With DFT-r2SCAN, we obtain for the (101̄0) surface plane of YNi₅ (P6/mmm) (YNi-terminated, with Ni beneath) a work function of 3.59 eV.